## beta-NbON
optB86b-vdW results
calculated density: 6.35 g/cc
E_compound − E_competing phases: -46 meV/atom

## Ti2SiAs3 (No. 115)
DFT (PBE) results
volume per atom: 16.4 Å³/atom

## MoO3·H2O (No. 40)
r2SCAN+rVV10 results
computed band gap: 1.73 eV

## RbBiS2 (No. 166)
r2SCAN meta-GGA results
high-frequency dielectric constant: 6.84
lowest Γ-point optical vibrational wavenumber: 46 1/cm
highest zone-centre phonon wavenumber with the longitudinal-optical (LO) correction: 263 1/cm

## Tl2MgS2 (P-3m1)
r2SCAN meta-GGA results
calculated density: 6.43 g/cc
E_compound − E_competing phases: 30 meV/atom
cohesive energy (E_coh): 3.26 eV/atom

## SrMgSb2 (No. 129)
r2SCAN meta-GGA results
principal plasma energy ratio ħω_p,mid/ħω_p,max: 1

## Y2Ru2I (No. 194)
r2SCAN+rVV10 results
volume per atom: 25.8 Å³/atom

## Ho2O3 (C2/m)
r2SCAN meta-GGA results
high-frequency dielectric constant: 4.05
lowest Γ-point optical vibrational wavenumber: 70 1/cm
highest zone-centre phonon wavenumber with the longitudinal-optical (LO) correction: 638 1/cm
mean wavenumber of the polar vibrational modes: 138 1/cm
lab value: Ho2O3 (phase not stated): electronic permittivity = 3.56 (optical-region permittivity, evaporated thin film, amorphous or polycrystalline)

## YGaS3 (No. 160)
r2SCAN+rVV10 results
DOS effective mass of electrons mde: 0.24 m_0
lightest principal electron mass: 0.20 m_0
maximum directional electron effective mass: 0.44 m_0
interband spacing to the next-higher band at the electron band edge: 2.99 eV
m*_DOS,h: 2.52 m_0
lowest hole effective mass in any crystal direction: 0.87 m_0

## LiO2 (No. 139)
optB86b-vdW results
maximum local moment m_max: 0.28 Bohr magnetons
volume magnetization μ0M: 0.00 T
energy change from FM to the most stable non-FM ordering: -9 meV per magnetic atom

## Mg2SnS4 (No. 139)
r2SCAN meta-GGA results
magnetic moment: 0.00 μB/atom

## Re2Si (P63/mmc)
r2SCAN meta-GGA results
magnetic moment: 0.00 μB/atom